With v2-sregTM, we obtain for Y2PdAu3Ga4 (P-4m2) a density of states within about 0.2 eV of the Fermi level of 0.475 states/eV per atom.

With DFT-r2SCAN, we obtain for tetragonal VWMoMn (P4₂/mmc, No. 131) a density of states within about 0.2 eV of the Fermi level of 0.368 states/eV per atom.

With HSE06+D3(BJ), we obtain for monoclinic IrSnTe₄ (P2/m, No. 10) a density of states within about 0.2 eV of the Fermi level of 0.268 states/eV per atom.

Calculations on cubic Ba₂RuFeO₆ (Fm3̄m, No. 225) with v2-sregTM yield a density of states within about 0.2 eV of the Fermi level of 0.497 states/eV per atom, a spin polarisation near the Fermi level of 68.28 % and a largest spin moment on one atom of 3.906 μB.